At the PBEsol level, CaTe₃ (Im-3m) (wavelength: 633, thickness: 10) shows a lowest principal plasma energy of 7.33 eV, a width of the transparency window above the lowest plasmon of 0.00 eV, a reflectance at 633 nm of 93 %, a localised surface plasmon Q factor (−ε_1/ε_2) for 633 nm light of 8.28, a perceptual lightness L* of 92 and an a* (+ red, − green) of -4.
According to r2SCAN+rVV10, In₁₁Ta₄F₂₄ (P-1) (wavelength: 633, thickness: 10) has a lowest principal plasma energy of 0.00 eV, a plasma frequency anisotropy ω_p,mid/ω_p,max along the principal axes of 0.63, a width of the transparency window above the lowest plasmon of 0.16 eV, a reflectance at 633 nm of 51 %, a localised surface plasmon Q factor (−ε_1/ε_2) for 633 nm light of 0.09 and a perceptual lightness L* of 78.
According to PBEsol, Sr₂CdZn₃ (P-6m2) (wavelength: 555, thickness: 10) has a lowest principal plasma energy of 5.04 eV, a plasma frequency anisotropy ω_p,mid/ω_p,max along the principal axes of 1, a reflectance at 555 nm of 68 %, a localised surface plasmon Q factor (−ε_1/ε_2) for 555 nm light of 1.38, a perceptual lightness L* of 86 and an a* (+ red, − green) of -6.
At the PBE level, Na3Li2Bi4 (I4/mmm) (wavelength: 633, thickness: 10) shows a lowest principal plasma energy of 0.97 eV, a width of the transparency window above the lowest plasmon of 0.00 eV, a reflectance at 633 nm of 74 %, a localised surface plasmon Q factor (−ε_1/ε_2) for 633 nm light of 1.65, a perceptual lightness L* of 87 and an a* (+ red, − green) of 0.00.
According to r²SCAN, orthorhombic perovskite SrNbO₃ has a lowest principal plasma energy of 4.63 eV, a solar absorptivity of a planar surface of 36 %, a localised surface plasmon Q factor (−ε_1/ε_2) for 633 nm light of 3.61, a reflectance at 633 nm of 76 %, a T_vis (daylight, 10 nm thick film) of 97 % and a ΔR between polarizations at 633 nm of 6 points.
At the PBE level, CaCd₃In₄ (P4/mmm) (wavelength: 532, thickness: 10) shows a lowest principal plasma energy of 5.52 eV, a reflectance at 532 nm of 84 %, a localised surface plasmon Q factor (−ε_1/ε_2) for 532 nm light of 2.15, a perceptual lightness L* of 94, an a* (+ red, − green) of 0.00 and a CIE b* of 1.
At the PBEsol level, YIr₃C (Pm-3m) (wavelength: 633, thickness: 10) shows a lowest principal plasma energy of 2.14 eV, a reflectance at 633 nm of 49 %, a localised surface plasmon Q factor (−ε_1/ε_2) for 633 nm light of 0.00, a perceptual lightness L* of 79, an a* (+ red, − green) of -6 and a CIE b* of 0.00.
According to r²SCAN, half-Heusler LiAuSb has a lowest principal plasma energy of 6.34 eV, a solar absorptivity of a planar surface of 35 % and a T_vis (daylight, 10 nm thick film) of 74 %.
According to PBE, Ba₃CdIn₂ (P-3m1) (wavelength: 633, thickness: 10) has a lowest principal plasma energy of 3.52 eV, a reflectance at 633 nm of 69 %, a localised surface plasmon Q factor (−ε_1/ε_2) for 633 nm light of 0.90, a perceptual lightness L* of 86, an a* (+ red, − green) of -6 and a CIE b* of 12.
At the r2SCAN+rVV10 level, Sr7Tl6I2 (I4/mmm) (wavelength: 633, thickness: 10) shows a lowest principal plasma energy of 0.71 eV, a reflectance at 633 nm of 61 %, a localised surface plasmon Q factor (−ε_1/ε_2) for 633 nm light of 0.83, a perceptual lightness L* of 76, an a* (+ red, − green) of 9 and a CIE b* of 3.
At the r²SCAN level, niobium tetratelluride (P4/mcc) (wavelength: 633, thickness: 10) shows a lowest principal plasma energy of 1.91 eV, a width of the transparency window above the lowest plasmon of 0.06 eV, a reflectance at 633 nm of 43 %, a localised surface plasmon Q factor (−ε_1/ε_2) for 633 nm light of 0.00, a perceptual lightness L* of 72 and an a* (+ red, − green) of -1.
According to PBEsol, Mg₆PdGa₂ (P-62m) (wavelength: 300, thickness: 10) has a lowest principal plasma energy of 5.03 eV, a plasma frequency anisotropy ω_p,mid/ω_p,max along the principal axes of 0.86, a reflectance at 300 nm of 76 %, a localised surface plasmon Q factor (−ε_1/ε_2) for 300 nm light of 2.12, a perceptual lightness L* of 91 and an a* (+ red, − green) of 0.00.
According to r²SCAN, Mg₂Pd (Pnma) (wavelength: 633, thickness: 10) has a lowest principal plasma energy of 5.69 eV, a reflectance at 633 nm of 80 %, a localised surface plasmon Q factor (−ε_1/ε_2) for 633 nm light of 1.65, a perceptual lightness L* of 91, an a* (+ red, − green) of -3 and a CIE b* of 12.
At the PBEsol level, BaMg₂RhH₈ (Pmmm) (wavelength: 633, thickness: 10) shows a lowest principal plasma energy of 3.32 eV, a width of the transparency window above the lowest plasmon of 0.77 eV, a reflectance at 633 nm of 12 %, a localised surface plasmon Q factor (−ε_1/ε_2) for 633 nm light of 0.00, a perceptual lightness L* of 30 and an a* (+ red, − green) of 16.
According to PBE, Ca₂AuIn (Fm-3m) (wavelength: 633, thickness: 10) has a lowest principal plasma energy of 6.12 eV, a reflectance at 633 nm of 58 %, a localised surface plasmon Q factor (−ε_1/ε_2) for 633 nm light of 0.71, a perceptual lightness L* of 78, an a* (+ red, − green) of 3 and a CIE b* of 2.
At the r²SCAN level, SrMoO₂N (Pmma) shows a lowest principal plasma energy of 3.00 eV, a solar absorptivity of a planar surface of 54 %, a localised surface plasmon Q factor (−ε_1/ε_2) for 633 nm light of 0.00 and a reflectance at 633 nm of 46 %.
At the r²SCAN level, SrCaNb2O6 (Pmn21) shows a lowest principal plasma energy of 4.17 eV, a solar absorptivity of a planar surface of 44 %, a localised surface plasmon Q factor (−ε_1/ε_2) for 633 nm light of 1.47, a reflectance at 633 nm of 53 %, a T_vis (daylight, 10 nm thick film) of 95 % and a ΔR between polarizations at 633 nm of 24 points.
According to PBEsol, BaSr₂Cu₆Al₃ (P-3m1) (wavelength: 555, thickness: 10) has a lowest principal plasma energy of 2.55 eV, a plasma frequency anisotropy ω_p,mid/ω_p,max along the principal axes of 1, a reflectance at 555 nm of 65 %, a localised surface plasmon Q factor (−ε_1/ε_2) for 555 nm light of 1.21, a perceptual lightness L* of 84 and an a* (+ red, − green) of -6.
According to PBEsol, MgPtIn (F-43m) (wavelength: 633, thickness: 10) has a lowest principal plasma energy of 7.10 eV, a plasma frequency anisotropy ω_p,mid/ω_p,max along the principal axes of 1, a reflectance at 633 nm of 82 %, a localised surface plasmon Q factor (−ε_1/ε_2) for 633 nm light of 2.11, a perceptual lightness L* of 89 and an a* (+ red, − green) of -2.
According to PBE, SrPt₂Ge₂ (I4/mmm) (wavelength: 633, thickness: 10) has a lowest principal plasma energy of 4.88 eV, a reflectance at 633 nm of 52 %, a localised surface plasmon Q factor (−ε_1/ε_2) for 633 nm light of 0.18, a perceptual lightness L* of 70, an a* (+ red, − green) of 10 and a CIE b* of 6.
According to PBEsol, SrIrGe₃ (I4mm) (wavelength: 532, thickness: 10) has a lowest principal plasma energy of 3.74 eV, a plasma frequency anisotropy ω_p,mid/ω_p,max along the principal axes of 0.81, a reflectance at 532 nm of 49 %, a localised surface plasmon Q factor (−ε_1/ε_2) for 532 nm light of 0.00, a perceptual lightness L* of 76 and an a* (+ red, − green) of 5.
At the r2SCAN+rVV10 level, Hg₂InNbF₆ (R3) shows a lowest principal plasma energy of 0.23 eV, a solar absorptivity of a planar surface of 54 %, a localised surface plasmon Q factor (−ε_1/ε_2) for 633 nm light of 1.16 and a reflectance at 633 nm of 54 %.
According to r²SCAN, NbSe₄ (C2/c) has a lowest principal plasma energy of 0.76 eV, a solar absorptivity of a planar surface of 73 %, a T_vis (daylight, 200 nm thick film) of 7 %, a reflectance at 633 nm of 25 %, a localised surface plasmon Q factor (−ε_1/ε_2) for 633 nm light of 0.00 and a ΔR between polarizations at 633 nm of 9 points.
According to PBEsol, Ca₂MgCd₃ (P6₃/mmc) (wavelength: 300, thickness: 10) has a lowest principal plasma energy of 4.51 eV, a reflectance at 300 nm of 51 %, a localised surface plasmon Q factor (−ε_1/ε_2) for 300 nm light of 0.63, a perceptual lightness L* of 91, an a* (+ red, − green) of -5 and a CIE b* of 17.